Simulation summary

Q: What does GFN1-xTB (tight binding) give for a phosphorus-for-selenium substitution (PSe) (site 3 of 4) in hexagonal NbW$_2$MoSe$_8$ [P$\bar{6}$m2] (1 in 24)?
A: The near-Fermi-level density of states (DOS, window half-width ≈ 0.4 eV) is 0.393 states/eV per atom.